Calculated properties

| crystal | case | method | remark | lg(k/s⁻¹), path start → TS, at 100 °C | lg(k/s⁻¹), path start → TS, at 200 °C | lg(k/s⁻¹), path start → TS, at 300 °C | lg(k/s⁻¹), path start → TS, at 400 °C |
|---|---|---|---|---|---|---|---|
| amorphous SiO2 with 4.1×10¹⁴ OH/cm² | reaction O-H* + O-Mn(EtCp)* → (O)2Mn* + EtCpH (later ligand exchange; following O-H* + Mn(EtCp)2 → O-Mn(EtCp)* + EtCpH; the grafted Mn is bonded to one O and one OH of the surface), 1.45 nm² cell | transition-state theory on HSE06-D3(BJ)//r2SCAN+rVV10 | r2SCAN+rVV10 missed its lab check on barriers; one patch of a glass that a learned potential made; the products lie above the transition state; the reference surface isn't in its lowest form | 8.0 | 8.9 | 9.4 | 9.8 |